Calculated properties

* α-cristobalite SiO2 (101) with silanol number αOH = 4.9 nm⁻² (single silanols), O atom (in C6H19BHfN3O2; bonded to B and Hf; accepting an H bond from O) of the adsorbed product of the step B-O-H* + Hf(NMe2)4 → B-O-Hf(NMe2)3* + HNMe2 (earlier: BCl3 binds at O-H and loses Cl as HCl, then H2O replaces the grafted group's Cl with OH, releasing HCl (twice)), 0.61 nm⁻² coverage: r²SCAN+rVV10 (remark: the product may have lower forms) length of the O–B bond 1.35 angstrom, length of the O–Hf bond 2.06 angstrom, H-to-acceptor distance in the hydrogen bond received from oxygen 1.69 angstrom, vertical offset Δz from the highest non-H atom of the pre-adsorption surface 0.9 angstrom